Computed values

β-Al1.5In0.25Ga0.25O3/β-Al1.5Ga0.5O3 on β-Al1.25Ga0.75O3(010) was studied in a dielectric-dependent hybrid+SOC, where its conduction band lineup (β-Al1.5Ga0.5O3 measured from β-Al1.5In0.25Ga0.25O3) equals 0.610 eV, its calculated band gap E_g of β-Al1.5In0.25Ga0.25O3 equals 6.444 eV and its calculated band gap E_g of β-Al1.5Ga0.5O3 equals 7.003 eV.